Calculations on a Ga atom (bonded to 4 O; 3.80 Å from the defect) at interstitial H (charge -1; as a hydroxyl; nearest metals In at 2.4 Å, In at 2.5 Å, In at 2.5 Å, In at 2.9 Å and Ga at 3.2 Å) in amorphous indium gallium oxide with an atomic In:Ga ratio of 2:1 with r2SCAN (remark: not checked against measurements; a learned potential made the glass; it may ionize in a larger cell; metals trap two of the electrons, and in HSE06 such forms are almost never as stable as charge +1; includes a lasting rearrangement of the glass; without the cell's charged background, about 0.2 eV higher per unit of positive charge; with the core hole its sign may differ) yield an initial-state Ga 1s core-level binding energy shift relative to the Ga average in the defect-free film of -0.11 eV and an initial-state contribution to the Ga 1s binding energy shift, referenced to the same atom with no defect present of -0.09 eV.